Calculated properties

PBEsol predicts that orthorhombic BaNaB3O6 (space group C222_1) has a total magnetic moment per atom of 0.00 μB per atom.
r²SCAN+rVV10 gives In7AlAs8 (space group F-43m) a total magnetic moment per atom of 0.00 μB per atom.
r2SCAN predicts that trigonal Ti35N36 (space group P-31m) has a total magnetic moment per atom of 0.00 μB per atom.
r²SCAN+rVV10 gives Rb2Ti3InBi4 (space group R-3m) (remark: the magnetic order is undecided) a total magnetic moment per atom of 0.20 μB per atom.
r2SCAN predicts that hexagonal GaCo3Ce2 (space group P6_3/mmc) has a total magnetic moment per atom of 0.00 μB per atom.
r2SCAN predicts that orthorhombic Hf2LuON3 (space group Cmcm) has a total magnetic moment per atom of 0.00 μB per atom.
r2SCAN gives monoclinic Pb5O8 (space group C2/m) a total magnetic moment per atom of 0.00 μB per atom.
r²SCAN+rVV10 gives BAs (space group P63mc) a total magnetic moment per atom of 0.00 μB per atom.
r2SCAN gives hexagonal Al14Th6Y2KTe2 (space group P-6m2) a total magnetic moment per atom of 0.00 μB per atom.
r2SCAN predicts that orthorhombic TaTi3N5 (space group Cmmm) has a total magnetic moment per atom of 0.00 μB per atom.
r²SCAN+rVV10 gives KPdVO4 (space group P-1) a total magnetic moment per atom of 0.00 μB per atom.
r2SCAN predicts that Ni5Rh2Ga (space group P4/mmm) has a total magnetic moment per atom of 0.64 μB per atom.
r2SCAN predicts that SrGa2O4 (space group Fd-3m) has a total magnetic moment per atom of 0.00 μB per atom.
r2SCAN predicts that tetragonal V2LaSr2O7 (space group P4bm) has a total magnetic moment per atom of 0.01 μB per atom.
r2SCAN predicts that tetragonal Zn6Pd4Rh4Te (space group I4mm) has a total magnetic moment per atom of 0.00 μB per atom.
r2SCAN gives monoclinic WLaSbO6 (space group P2_1/c) a total magnetic moment per atom of 0.00 μB per atom.
r²SCAN+rVV10 predicts that Ti13W2O32 (space group Fmmm) has a total magnetic moment per atom of 0.00 μB per atom.
r2SCAN gives Lu2SiO4(SO4) (space group I-4m2) a total magnetic moment per atom of 0.00 μB per atom.
r²SCAN+D4 gives orthorhombic BiSbSe3 (space group Pnma) a total magnetic moment per atom of 0.00 μB per atom.
r2SCAN predicts that triclinic TcMo16Zn6LiO56 (space group P1) (remark: the magnetic order is undecided) has a total magnetic moment per atom of 0.03 μB per atom.
r²SCAN+rVV10 gives monoclinic Sn2Ir4BaSb10 (space group C2/m) a total magnetic moment per atom of 0.00 μB per atom.
r2SCAN predicts that tetragonal Ga13Cs3As10 (space group P4_2/mmc) has a total magnetic moment per atom of 0.00 μB per atom.
r²SCAN+U gives alpha-silver vanadium trioxide a total magnetic moment per atom of 0.00 μB per atom.
r²SCAN+rVV10 predicts that rhombohedral IrAlCl6 (space group R3) has a total magnetic moment per atom of 0.00 μB per atom.